First-principles data

Q: What does r²SCAN give for Ca₅Ga₂O₃N₂ [I4/mmm]?
A: The modulus of rigidity (G) is 69 GPa and the Young's modulus (Y) is 169 GPa.

Q: What does r2SCANh, of the electrons alone, at long wavelengths give for BiTaOF₆ [Aem2]?
A: The double refraction is 0.243 and the refractive index is 1.668.

Task: estimate the r²SCAN result for BOF [Pnma].
Answer: average volume per atom 11.0 Å³ per atom

Task: estimate the r2SCAN+U result for ilmenite CoMnO₃.
Answer: maximum local magnetic moment 2.58 μ_B, spontaneous magnetization 0.00 T and ferromagnetic stabilization energy relative to the lowest competing magnetic order -52 meV per magnetic atom
In the lab, CoMnO3 (R-3) shows a saturation magnetisation of 0.161 T (ilmenite, 298 K).

Task: estimate the LDA result for KMoO₃ [Pm3̄m] (compare: mixture).
Answer: V_0 (LDA) 11.61 Å³ per atom, LDA-calculated formation enthalpy ΔH_f at 0 K -2.433 eV atom⁻¹ and maximum local magnetic moment (LDA) 0.00 μ_B

Task: estimate the PBEsol, with HSE06's band energies result for LiTaCoGa [F4̄3m] (carriers: electrons).
Answer: valley factor for conduction electrons 2.9

Q: What does HSE give for MgAu₂HfS₄ [P2/m]?
A: The average volume per atom is 22.6 Å³ per atom.

Q: What does HSE give for RbTe₂O₆ [R3̄m] (temperature: 300)?
A: The lattice contribution to the thermal conductivity at room temperature, maximum over all directions (Boltzmann transport, HSE06) is 1.56 W/m·K, the isotropic average of κ_l at room temperature in the absence of isotopic disorder (HSE06 Boltzmann transport calculation) is 1.54 W/m·K, the relative contribution of four-phonon processes to the scattering of heat-carrying modes at room temperature, from the Boltzmann transport equation with HSE06 is 20.3 %, the HSE06 BTE mean free path Λ_50 at 50% thermal conductivity accumulation at room temperature is 2.2 nm, the BTE-calculated a-axis lattice thermal conductivity κ_L at room temperature at the HSE06 level is 1.56 W/m·K and the lattice thermal conductivity along the b axis at room temperature from the Boltzmann transport equation with HSE06 is 1.56 W/m·K.

Task: estimate the r2SCAN+rVV10 result for Mg₃Sn₆As₈ [P4₃32].
Answer: compression modulus 39 GPa

Task: estimate the r2SCAN+U result for Rb₆MnInO₆ [P1̄].
Answer: maximum local magnetic moment 3.14 μ_B, spontaneous magnetization 0.00 T and ferromagnetic stabilization energy relative to the lowest competing magnetic order -32 meV per magnetic atom

Q: What does r²SCAN give for the (101̄1) surface of ZrRhIn [P6̄2m]?
A: The γ_surf is 1.58 J/m².

Task: estimate the r²SCAN result for Na2AgAuSe2 [C2/m].
Answer: ΔE_f -0.70 eV atom⁻¹